Computed values

With r2SCAN+rVV10, we obtain for Bi1 Hg1 In1 S4 in #74 an electron mass parallel to the a-axis of 0.17 mₑ, a conduction-band effective mass along b of 0.30 mₑ and an electron effective mass along [001] of 0.38 mₑ.

With r²SCAN, we obtain for Pb3Al2F12 in P21/c an electron effective mass along a direction 4° from [100] of 1.2 mₑ, a conduction-band effective mass along b of 1.5 mₑ and an electron effective mass along a direction 4° from the reciprocal axis c* of 1.7 mₑ.